DFT results

PET-MAD-S 1.6 (machine-learned potential) gives LiCu3ZrTe4 (P-43m) a cell volume per atom of 26.2 Å³ per atom.
r2SCAN+D3(BJ) predicts that a neutral In vacancy (site 7 of 7) in In7PAs4Sb2 (R3m) (42-atom cell, from the pure elements) (remark: doubtful: it includes the strain energy of another functional's geometry) has an energy of formation of 4.36 eV.
DFT-PBEsol gives neutral hydrogen at an interstitial site (H_i) in orthorhombic PbSr3Te4 (Pmmm) (32-atom supercell) a cell spin magnetic moment of 1 μ_B and a maximum local spin moment of 0.297 μ_B.
r2SCAN+rVV10 gives a neutral tellurium vacancy (VTe) (next to 3 Mo) in hexagonal MoSnTe4 (P-6m2) (24-atom supercell, referenced to the pure elements) an energy of formation of 3.41 eV.
PET-OMAD-S (machine-learned potential) predicts that the orthorhombic AgSr4(010) surface (Fdd2) (film thickness 7.5 Å) has a surface energy σ of 0.41 J/m².
r2SCAN+SOC predicts that the tetragonal Pt3Rh(100) surface (I4/mmm) (film thickness 9.7 Å) (remark: doubtful: it includes the strain energy of another functional's geometry) has a surface energy σ of 2.20 J/m².
DFT (LDA) gives a neutral gallium vacancy (VGa) in rhombohedral GaPtRh2Sc4 (R-3m) (32-atom supercell, referenced to the pure elements) (remark: doubtful: it includes the strain energy of another functional's geometry) an energy of formation of 1.73 eV.
BEEF-vdW gives a neutral antimony antisite on the phosphorus site (SbP) in monoclinic Sc6AsP2Sb3 (C2/m) (36-atom supercell, referenced to the pure elements) (remark: doubtful: it includes the strain energy of another functional's geometry) an energy of formation of 1.47 eV.
BEEF-vdW gives mercury on the thallium site (HgTl) (site 1 of 2) in rhombohedral TlRbBr3 (R-3) (1 of 6 replaced) (remark: doubtful: it includes the strain energy of another functional's geometry) a substitution energy of 1.29 eV.
HISS gives the rhombohedral InTi2N(11-20) surface (R3m) (film thickness 7.6 Å) a near-Fermi-level density of states (DOS, window half-width ≈ 0.2 eV) of 0.431 states/eV per atom.
DFT (LDA) predicts that a neutral cesium vacancy (VCs) (next to 6 F) in cubic Cs4HF3 (Pm-3m) (32-atom supercell, referenced to the pure elements) (remark: doubtful: it includes the strain energy of another functional's geometry) has an energy of formation of 3.68 eV.
DFT-r2SCAN predicts that the monoclinic Sn2BaO3(110) surface (C2/c) (film thickness 15.0 Å) has an E_vac − E_CBM of 3.29 eV.
DFT-r2SCAN gives the (101) surface of CsRh2As2 (I4/mmm) (11.5 Å film) a surface energy σ of 0.83 J/m².
PET-OMat-S (machine-learned potential) predicts that aluminum on the tin site (AlSn) (site 4 of 4) in hexagonal Sn3InAu2 (P-6m2) (1 of 18 replaced) has a substitution energy of -0.08 eV.
DFT-PBEsol predicts that the orthorhombic Al5P2Sb3(100) surface (Imm2) (film thickness 8.3 Å) has an E_vac − E_CBM of 4.26 eV.
DFT (LDA) predicts that hexagonal GaPtZr (P-62c) has a near-Fermi-level density of states (DOS, window half-width ≈ 0.4 eV) of 0.415 states/eV per atom.